DFT results

Fe₁₄MnSi in Cmmm, no. 65
functional: DFT (r2SCAN)
largest site-resolved magnetic moment: 2.96 μB
magnetic polarization J: 2.41 T
magnitude of the spin polarisation P at the Fermi energy: 44 %
energetic preference for ferromagnetism over the lowest-lying alternative ordering: 11 meV per magnetic atom

GaSc (010) surface in Cmcm, no. 63
functional: DFT (r2SCAN)
adsorption energy of the undissociated NH₃ molecule with the r²SCAN meta-GGA: -1.00 eV

ordered Mg₀.₅Hg₀.₅S in P-4m2, no. 115
functional: DFT (r2SCAN)
shear modulus μ: 17 GPa
Young's modulus E: 47 GPa

Na2TiP2 in Ibam
functional: optB86b-vdW
total magnetic moment per atom: 0.00 μB/atom

Li3Cu2Zn4 in P-3m1
functional: r²SCAN+rVV10
crystal density: 5.89 g/cm3
ΔE vs. competing phases: 4 meV atom⁻¹
atomisation energy per atom: 2.36 eV/atom
electronic density of states at the Fermi level N(EF): 0.27 per eV per atom

SnBa₃O₄ in Pmn2₁, no. 31
functional: DD-RSH-CAM with spin-orbit coupling
computed energy band gap: 3.63 eV

ordered ZnSn₀.₅Ge₀.₅N₂ in Pmn2₁, no. 31
functional: DFT (r2SCAN)
equilibrium morphology flatness: 1.612
dominant facet family's share of the equilibrium crystal shape (ECS) area: 36 %

Os₃Th₇ in P6₃mc, no. 186
functional: DFT (r2SCAN)
crystal density: 13.22 g/cm3
ΔE vs. competing phases: -51 meV atom⁻¹
atomisation energy per atom: 6.94 eV/atom
electronic density of states at the Fermi level N(EF): 0.93 per eV per atom

W₁₆PbBa₇O₄₈ in C2/m, no. 12
functional: r²SCAN+U
crystal density: 7.25 g/cm3
ΔE vs. competing phases: 69 meV atom⁻¹

Al₄Ba (112) surface in I4/mmm, no. 139
functional: DFT (PBEsol)
surface formation energy: 0.83 J m⁻²

Ga₂ZnSc₃ in Cmcm, no. 63
functional: DFT (r2SCAN)
formation energy: -0.57 eV/atom

GeSb₂Se₄ (0001) surface in R3m, no. 160
functional: r²SCAN+rVV10
surface formation energy: 0.18 J m⁻²